rev-vdW-DF2 run on Si(CH3)(OC(CH3)(CHC(CH3)(O))) adsorbed on Cu(111) finished: minimum bond length from adsorbed-species silicon to surface copper = 2.31 Å, minimum bond length from adsorbed-species oxygen to surface copper = 2.21 Å, carbon–silicon bond length in the adsorbate = 1.89 Å, silicon–oxygen bond length in the adsorbate = 1.72 Å, maximum O-C bond length within the adsorbate = 1.34 Å, longest C–C bond in the adsorbed species = 1.51 Å